Computed values

interstitial fluorine just below the silicon-terminated (111) surface of NiSi₂, 5 F* per cell, areal density 9.8 nm⁻², weakest-binding one moved to its minimum-energy site 2.58–5.16 Å under the surface, other F* staying adsorbed by rev-vdW-DF2 (remark: this method missed its lab check on pure metals; reference state: metastable, as a structure with another adatom moved lies lower) → E − E(F on surface) 3.28 eV
interstitial fluorine just below the Ni/Si-terminated (010) surface of NiSi, b shortest, c longest (b < a < c), F layer of 10.4 nm⁻², 6 per cell, least tightly bound atom in the most stable site at depth ≤ 2.15 Å, with the others still on the surface by BEEF-vdW on rescaled rev-vdW-DF2 geometries (remark: the same calculation in rev-vdW-DF2 missed its lab check on pure metals; a whole plane shifted sideways, so it may depend on the slab's size; metastable, as a structure with a displaced host atom lies lower; reference state: metastable, as a structure with a displaced host atom lies lower) → E − E(F on surface) 3.41 eV